Simulation summary

According to r²SCAN+rVV10, H2 on the bare iridium (111) surface (coverage 0.98 per nm², intact) (remark: at best metastable, as a reacted form is lower in r2SCAN+rVV10) has a minimum non-bonding separation of adsorbate H from surface Ir of 2.92 angstrom and a largest adsorption-induced change in H-H bond length of 0.005 angstrom.